Task: estimate the r²SCAN result for Cu3Ni4 (I4/mmm, #139).
Answer: volume 10.9 A^3/atom

Q: What does v2-sregTM give for Fe2Mn (Immm) (remark: not the ground state; doubtful)?
A: The mean density of states in a window of roughly ±0.2 eV centred on E_F is 0.997 states/eV per atom, the mean magnitude of the group velocity on the Fermi surface is 3.298 10⁵ m/s, the spin polarization near E_F is -20.44 % and the largest atomic spin magnetic moment is 1.754 Bohr magnetons.

In experiments on PbP2O6 (amorphous) at ambient pressure, the static permittivity is 15.6 (glass).
Q: What does GGA-PBEsol give for PbP2O6 (P-31m, #162) (P = 7.5 GPa)?
A: The static dielectric constant ε_0 is 14.2.

Task: estimate the vdW-DF2 result for LiO2Cl (Cmcm) (remark: without LO-TO splitting).
Answer: top zone-centre optical mode 714 1/cm

Task: estimate the r²SCAN result for Cs2Ba2STe2 (C2/m).
Answer: theoretical band gap E_g 2.54 eV

Task: estimate the PET-MAD-S 1.6 (machine-learned potential) result for Zr2Hf2CN3 (R-3m, #166).
Answer: single-crystal elastic constant C44 168.6 GPa, VRH Poisson's ratio 0.217, polycrystalline longitudinal elastic wave velocity v_l 6.234 km s⁻¹, v_t (polycrystal) 3.750 km s⁻¹ and θ_D from elastic constants 536.8 K

Task: estimate the TASK result for C6H8N2 (P2_1/c, #14).
Answer: electron band mass 2.63 mₑ

Q: What does r²SCAN+SOC give for AlAg2Ti (P4/mmm, #123)?
A: The mean density of states in a window of roughly ±0.2 eV centred on E_F is 0.519 states/eV per atom, the largest atomic spin magnetic moment is 0.903 Bohr magnetons and the highest atom-resolved orbital moment m_L in absolute value is 0.011 Bohr magnetons.

Q: What does TPSS give for MoZrHfS6 (P-31m, #162) (remark: doubtful: it includes the strain energy of another functional's geometry)?
A: The heat of formation is -1.17 eV/atom.

Task: estimate the HSE result for NiCoZr2Si2 (C2/m, #12).
Answer: mean density of states in a window of roughly ±0.2 eV centred on E_F 0.367 states/eV per atom

Task: estimate the rSCAN result for TaRhAl5 (P4/mmm) (on the lattice of ZrRhAl5).
Answer: theoretical band gap E_g 0.00 eV

Q: What does MACE-MPA-0 (machine-learned potential) give for AlMn2Ti (P4/mmm, #123)?
A: The heat of formation is -0.33 eV/atom.